DFT results

r²SCAN with spin–orbit coupling predicts that 2H delafossite CuAlO₂ has a valence spin splitting of 0.00 meV, a valence spin splitting coefficient α of 0.00 eV Å, a conduction spin splitting of 0.00 meV and a conduction spin splitting coefficient α of 0.00 eV Å. r²SCAN with spin–orbit coupling gives C₂₂H₂₀N₂O₁₈U₂ (space group P1̄) a valence spin splitting of 0.00 meV, a valence spin splitting coefficient α of 0.00 eV Å, a conduction spin splitting of 0.00 meV and a conduction spin splitting coefficient α of 0.00 eV Å. r²SCAN with spin–orbit coupling predicts that YOsH5 (space group Cmcm) has a valence spin splitting of 0.00 meV, a valence spin splitting coefficient α of 0.00 eV Å, a conduction spin splitting of 0.00 meV and a conduction spin splitting coefficient α of 0.00 eV Å. r²SCAN with spin–orbit coupling gives Al2(PO4)(OH)3 (space group C2/m) a valence spin splitting of 0.00 meV, a valence spin splitting coefficient α of 0.00 eV Å, a conduction spin splitting of 0.00 meV and a conduction spin splitting coefficient α of 0.00 eV Å.